Computed values

Li2SnTeO6 (space group #34) | r2SCAN, averaged at 300 K, over all directions | average hole effective mass: 2.83 m_0
ThCu2Ge2 (112) (space group #139) | PBEsol | vacuum work function: 4.36 eV
SrO3 (space group #41) | r2SCAN+rVV10 | formation energy: -1.57 eV/atom
NbSn (210) (space group #62) | r2SCAN | surface energy γ: 0.90 J m-2
CuHgInTe3 (space group #20), carriers: holes | HSE06 | m_h* in the lightest direction (HSE06): 0.43 m_0 | largest principal hole effective mass (HSE06): 0.47 m_0 | assured hole density-of-states effective mass (HSE06): 0.37 m_0 | hole Fermi surface complexity factor (HSE06): 0.8 | assured hole complexity factor calculated with the HSE06 hybrid functional: 0.8 | smallest HSE06-calculated vertical energy distance from the hole band to the next band near the VB edge: 0.05 eV
Bi2Ti2O7 (space group #227) | HSE06 | calculated band gap: 3.90 eV [experimental value: band gap = 2.8 eV (pyrochlore, approximate)]
HgC4N2H14Br4 (space group P21/c) | r2SCAN+D4 | net spin moment: 0.00 μB per atom
rutile IrO2, neutral vacancy on the O sublattice (V(O)) | the RPA on a vacancy (on r2SCAN's orbitals, as a correction to PBEsol) | RPA-corrected oxygen vacancy formation energy: 3.45 eV